{"formula": "(10-10) TiNbSi surface", "sg": "#189", "case": "5.9 Å thin film", "xc": "mBEEF", "work function Φ [eV]": 3.93}